{"compound": "SnSSe", "space_group": "P3m1, No. 156", "system": "N on the S site (site 2 of 3), substituted fraction x = 1/12", "method": "r2SCAN+D3(BJ)", "net spin moment of the cell [μB]": 1, "largest spin moment on one atom [μB]": 0.737}
{"compound": "InAl4", "space_group": "I4/mmm, No. 139", "system": "neutral interstitial B, 25 atoms/cell", "method": "LDA", "remark": "doubtful: the k-mesh, or the interpolation on it, may be too coarse", "density of states within about 0.4 eV of the Fermi level [states/eV per atom]": 0.422}
{"compound": "ScAlN2", "system": "slab model of the (11-20) surface, around 9 Å thick, {110} surface in the parent cubic setting, substitutional Ga on the outermost Al sites", "method": "r2SCAN", "ionization potential [eV]": 4.0}
{"compound": "lacunar spinel GaTa4Se8", "system": "neutral Ga antisite on the Se site (3-fold site), 26 atoms/cell", "method": "PBEsol", "mean outward shift of the defect site's first shell of neighbours [Å]": -0.183, "largest shift of a host atom [Å]": 0.226}
{"compound": "WMoO6", "space_group": "P4mm, No. 99", "system": "N on the O site (next to 1 W), substituted fraction x = 1/24", "method": "WC", "calculated gap between filled and empty levels [eV]": 0.000}
{"compound": "HfNbO4", "space_group": "Pmmn, No. 59", "method": "LDA", "remark": "doubtful", "density of states within about 0.4 eV of the Fermi level [states/eV per atom]": 0.510}
{"compound": "YScTaNbO8", "space_group": "P2, No. 3", "method": "SevenNet-0 (machine-learned potential)", "bulk modulus [GPa]": 138}
{"compound": "Ni", "system": "(10-10) film, about 9 Å thick, with Cu for the outermost Ni", "method": "revPBE", "calculated band gap [eV]": 0.0}
{"compound": "1T-HfSe2", "system": "2D slab, layer count 2", "method": "LDA", "electron affinity [eV]": 5.3}
{"compound": "Nb2GeS", "space_group": "Imm2, No. 44", "system": "(010) surface, 6.9 Å thick", "method": "PBE", "work function [eV]": 4.5}
{"compound": "Bi2Sb2SeTe5", "space_group": "C2/m, No. 12", "system": "2D slab, 1L", "method": "rev-vdW-DF2", "electron affinity [eV]": 4.7}
{"compound": "HfZrCN", "space_group": "Pmn2_1, No. 31", "method": "r2SCAN+D3(BJ)", "density of states within about 0.2 eV of the Fermi level [states/eV per atom]": 0.298}